PBEsol gives V<sub>Rb</sub><sup>×</sup> in rubidium tin antimonide (Rb<sub>2</sub>SnSb<sub>2</sub>) (No. 72) (supercell of 30 atoms) (remark: doubtful: it relaxed to a cell whose proportions differ from the given one's by over 8%) a total spin magnetic moment of the cell of 0.520 Bohr magnetons and a maximum atom-resolved spin moment of 0.053 Bohr magnetons.
r²SCAN+rVV10 predicts that the (100) surface of K2NiF4-type O<sub>4</sub>Sr<sub>2</sub>V (slab thickness = 5.7 Å) (remark: doubtful: it includes the strain energy of another functional's geometry) has a γ<sub>surf</sub> of 1.43 J m⁻².
SevenNet-0 (machine-learned potential) gives N<sub>O</sub> in AsBiCa<sub>4</sub>O (No. 107) (1-in-5 replacement) a substitutional energy of 3.97 eV.
r²SCAN predicts that the (110) surface of Co5CuGa4 (P4/mmm) (8.0 Å film) has a magnetization M of 0.69 μB per atom.
PBEsol gives the (100) surface of zircon-type LuO<sub>4</sub>V (No. 141) (slab thickness = 7.0 Å) a γ<sub>surf</sub> of 0.58 J m⁻².
r²SCAN predicts that Nb<sub>Hf</sub> in Hf-Co-Al compound HfCo<sub>4</sub>Al<sub>3</sub> (No. 123) (1-in-4 replacement) has a cell length a of 4.130 Å, a cell parameter along the c axis of 5.815 Å, a mean dopant–neighbour distance over the 8 closest atoms of 2.530 Å and a lattice volume change on a per-atom basis of -0.429 %.
PBEsol predicts that the (010) surface of Sr-Pd-Ni-Ga compound SrPdNiGa<sub>5</sub> (No. 44) (slab thickness = 7.1 Å) has a work function φ of 3.89 eV.
PET-OMat-S (machine-learned potential) gives gold tin indium selenide (AuSnInSe<sub>3</sub>) (No. 63) a formation energy from the elements of -0.37 eV per atom.
HSE06 gives a (001)-oriented film of nickel gallium antimonide (Ni<sub>8</sub>Ga<sub>2</sub>Sb) (ca. 11 Å thick, in the ordered crystal's own setting, outermost Ni sites occupied by Co) a magnetization M of 0.46 μB per atom.
PBEsol+D3(BJ) predicts that ordered In<sub>0.25</sub>Ga<sub>0.75</sub>Te<sub>0.25</sub>Se<sub>0.75</sub> (No. 8) has a harmonic mean of the directional hole effective masses of 0.258 mₑ.
PBEsol gives AgAlSTe (I212121) a harmonic mean of the directional hole effective masses of 0.475 mₑ and a maximum zone-centre vibrational frequency of the computational cell of 403.6 cm^-1.
HSE06 gives the (100) surface of iron niobium germanide (FeNbGe<sub>2</sub>) (No. 129) (slab thickness = 3.6 Å) a magnetization M of 0.45 μB per atom.